When an ultrathin sheet of BAs (P3m1) (2 layers) is calculated with HSE06@PBE, the electron affinity is 4.03 eV.